First-principles data

According to r²SCAN, tetragonal FeGe₄La₂Mn₃ in No. 115 has a bulk modulus of 82 GPa.
According to r²SCAN+rVV10, Na2YAcS4 in P2/m has a nearest neighbours (Y–S) of 2.77 Å, a nearest neighbours (Na–S) of 2.89 Å and a nearest neighbours (Ac–S) of 2.94 Å.
According to r²SCAN, orthorhombic Cu₃Ni₉Ta₄ in No. 25 has a states at Fermi level with spin-orbit coupling of 0.44 per eV per atom and a cohesive energy with spin-orbit coupling of 5.42 eV/atom.
At the HSE level, BiCu3S3 in P212121 shows a calculated band gap of 1.71 eV. Measurements on BiCu3S3 (P212121) find an optical gap of 1.4 eV (direct forbidden Tauc fit, optical absorption).